{"compound": "Ca2Ge2Si", "space_group": "#12", "method": "r2SCAN meta-GGA", "average net Bader charge per Ca atom [e]": 1.36, "average net Bader charge per Ge atom [e]": -1.02, "average net Bader charge per Si atom [e]": -0.66}
{"compound": "Sn2RhMg8", "space_group": "#71", "method": "r2SCAN meta-GGA", "Im ε_inter at ħω = 0.5 eV": 46, "Im ε_inter at ħω = 0.75 eV": 22, "Im ε_inter at ħω = 1 eV": 20, "Im ε_inter at ħω = 1.25 eV": 24, "Im ε_inter at ħω = 1.5 eV": 33, "Im ε_inter at ħω = 2 eV": 35}
{"compound": "Sn2Sc", "space_group": "#65", "method": "r2SCAN meta-GGA", "reflectivity (450 nm) [%]": 58, "reflectivity (550 nm) [%]": 60, "reflectivity (633 nm) [%]": 59, "reflectivity (650 nm) [%]": 60}
{"compound": "SnRh3B", "space_group": "#127", "method": "r2SCAN meta-GGA", "bare plasma frequency ωpl [eV]": 1.23, "root-mean-square Fermi velocity [×10⁵ m/s]": 2.34, "ρ0λ product [×10⁻¹⁶ Ω m²]": 84.8, "minimum plasma frequency [eV]": 1.03, "maximum plasma energy ħω_p [eV]": 1.32, "product of resistivity and electron mean free path along the most favourable axis [×10⁻¹⁶ Ω m²]": 75.2}
{"compound": "Al11CuY", "space_group": "#12", "method": "r2SCAN meta-GGA", "single-crystal elastic constant C11 [GPa]": 136, "single-crystal elastic constant C12 [GPa]": 63.8, "single-crystal elastic constant C13 [GPa]": 67.1, "single-crystal elastic constant C22 [GPa]": 142, "single-crystal elastic constant C23 [GPa]": 83.7, "single-crystal elastic constant C33 [GPa]": 110}
{"compound": "CaGa2Br8", "space_group": "C2/m", "method": "r²SCAN+rVV10", "effective hole mass parallel to b [m_e]": 1.8, "effective hole mass mh along the reciprocal axis a* [m_e]": 8.1, "hole effective mass along the c axis [m_e]": 12}
{"compound": "Au2Sn2Bi", "space_group": "P4/mbm", "method": "r2SCAN meta-GGA", "Fermi-level density of states g(EF) in the presence of SOC [per eV per atom]": 0.43}
{"compound": "NbFr2IBr5", "space_group": "#107", "method": "r²SCAN+rVV10 shifted to the HSE06 gap", "refractive index perpendicular to the c axis at 589 nm": 1.99, "real part of the refractive index for E ∥ c at 589 nm": 1.92}